Calculated properties

Within DFT (r2SCAN), the (011) surface of Pr2Ni2Sn in Immm (ending in half a plane of Sn over PrNi) is found to have a scalar surface stress ½ Tr f (positive if tensile) of 1.1 N/m. Within DFT (r2SCAN), the (1 1 0) surface plane of beta-Fe2O5P (terminated by half a layer of Fe2O4 over OP, Fe2O4 and OP, pattern: 2 of 2 that end so) is found to have a scalar surface stress ½ Tr f (positive if tensile) of 0.2 N/m. The (0 0 1) surface plane of PtSrZn in Pnma, #62 (terminated by Sr over Pt) was studied in DFT (r2SCAN), where its scalar surface stress ½ Tr f (positive if tensile) equals 0.9 N/m. Within r²SCAN+rVV10, the (1 0 3) surface plane of Cl10K4ORu2 in I4/mmm, #139 (terminated by half a layer of KO over 2 Cl) is found to have a scalar surface stress ½ Tr f (positive if tensile) of 0.2 N/m. Within DFT (r2SCAN), the (0 1 0) surface plane of B33 HfPt in Cmcm, #63 (terminated by Hf over Pt) is found to have a scalar surface stress ½ Tr f (positive if tensile) of 1.9 N/m. Within DFT (r2SCAN), the (10-11) surface plane of PdPt2Sc4 in R-3m, #166 (terminated by Sc over Pt, Sc and Pd) is found to have a scalar surface stress ½ Tr f (positive if tensile) of 0.4 N/m. Within DFT (r2SCAN), the (1 0 0) surface plane of NTa2Zr in P4/nmm, #129 (terminated by NTa2Zr over NTa2Zr) is found to have a scalar surface stress ½ Tr f (positive if tensile) of 2.1 N/m. Within r²SCAN+rVV10, the (11-20) surface plane of HgIn4P4S in R3m, #160 (terminated by HgIn4P4S over HgIn4P4S) is found to have a scalar surface stress ½ Tr f (positive if tensile) of 0.4 N/m.